At the rev-vdW-DF2//r2SCAN+rVV10 level, the reaction O(surface) + 1/2 S2(g) → S(surface) + 1/2 O2(g) on surface obtained from bare monoclinic HfO2(-111) by removing 0.8 O per nm² and filling the vacated sites with S (1.31 nm² cell) (remark: not checked against measurements) shows a coverage-averaged reaction energy, 0 → this coverage of 1.32 eV. According to HSE06//r2SCAN+rVV10, the reaction 1/2 H2(g) → H(surface) on initially clean Si(111)-(2×2) adatom–rest-atom surface after adsorption of 3.9 H atoms per nm² (1.53 nm² cell) (remark: r2SCAN+rVV10 missed its lab check on metals) has a coverage-averaged reaction energy, 0 → this coverage of -0.97 eV and a coverage-averaged reaction energy, 2.6 nm⁻² → this coverage of -0.66 eV.